Simulation summary

formula  case  method  remark  infrared intensity (per cell, field normal to the surface) [km/mol]
α-cristobalite SiO2(101) with 4.9 single silanols per nm²  band of the rock of CH3 bonded to C (the highest in wavenumber of 5 such; 2 modes per cell) at the reacting site after the step O-SiMe3* + [AlMe2(OiPr)]2 → O-Al2Me3(OiPr)2* + SiMe4 (earlier: SiMe3(NMe2) binds at O-H and loses NMe2 as HNMe2), 1.6 nm² cell  DFT-PBEsol  not checked against measurements; the product may have lower forms  2.0
Si(001)(2×1)-Cl  band of the symmetric Si-Cl stretch of Cl bonded to Si (mixed with the Ge-Si stretch of Si bonded to three Cl and Ge; one mode per cell) at the reacting site after the step SiCl2(g) + Cl* → SiCl3* (at a surface Ge atom next to Ge), 2.4 nm² cell  r2SCAN+rVV10  not checked against measurements; the product may have lower forms  20